First-principles data

* I41/amd Mo2N(001) on Pbam PbZrO3(001): r2SCAN+rVV10 shortest distance across 2.09 Å, interface dipole 1.02 eV
* hexagonal C(0001) on a SiGe(110) substrate: r2SCAN+rVV10 with HSE06 band edges (remark: this method failed a lab check: a barrier's change between two metals on one substrate) electron barrier 0.96 eV, hole barrier 0.05 eV
* PdSn on GaP(001): r2SCAN meta-GGA interface energy 0.99 J/m²
* P63/mmc Ti2AlC(0001) on P21 HfZrO4(001) [ferroelectric hafnia (100)]: r2SCAN+rVV10 with HSE06 band edges (remark: this method failed a lab check: a barrier's change between two metals on one substrate) electron barrier 0.86 eV, hole barrier 4.86 eV
* MnAl(001) on a CuSbS₂(001) substrate: r2SCAN+rVV10 with HSE06 band edges (remark: this method failed a lab check: a barrier's change between two metals on one substrate) electron barrier 0.74 eV, hole barrier 0.90 eV
* ErMg(100)/Ga₂AsP(100) [zincblende (110)] junction: r2SCAN+rVV10 shortest distance across 2.59 Å, interface dipole -1.56 eV
* GaAs0.25P0.75/GaP on GaAs0.25P0.75(001): HSE06+SOC electron barrier from the first layer into the second -0.133 eV, hole barrier from the first layer into the second 0.119 eV, theoretical first layer's gap 2.089 eV, theoretical second layer's gap 2.075 eV
* Fm-3m VN(100) on P63/mmc InGaO3(11-20): r2SCAN+rVV10 (remark: this method failed a lab check: work of separation) work of separation 1.63 J/m²
* ScRh3 on ZnO(0001): r2SCAN meta-GGA interface energy -1.24 J/m²
* GaSb(100)/InGaAs₂(001) [zincblende (100)] heterointerface, fit 4: r2SCAN+rVV10 (remark: not checked against measurements) valence offset (film less substrate) 0.48 eV, conduction offset (film less substrate) 0.54 eV
* AlGaAs₂(001) [zincblende (100)]/MgGeP₂(001) heterointerface: HSE06 hybrid DFT (remark: not checked against measurements) valence offset (film less substrate) 0.41 eV, conduction offset (film less substrate) 0.10 eV
* P63/mcm Hf5Si3(0001) on P63/mmc InSe(0001): r2SCAN+rVV10 shortest distance across 2.58 Å, interface dipole -2.02 eV